Calculated properties

1. low-density non-crystalline InGaZnO4 (mass density 5.24 g/cm³), O atom (bonded to 2 Ga and 1 Zn; 3.70 Å from the defect) at an O vacancy holding one H (charge -1; as H on metal; the missing O was bonded to 2 In and 2 Zn; nearest metals In at 1.7 Å, Zn at 1.8 Å, In at 2.1 Å, Zn at 2.3 Å and Ga at 3.4 Å): r2SCAN (remark: not checked against measurements; a learned potential made the glass; it may ionize in a larger cell; metals trap two of the electrons, and in HSE06 such forms are almost never as stable as charge +1; without the cell's charged background, about 0.2 eV higher per unit of positive charge; with the core hole its sign may differ) initial-state O 1s binding-energy shift (relative to its element's mean in the defect-free film) -0.28 eV, initial-state O 1s binding-energy shift (relative to the same atom without the defect) -0.02 eV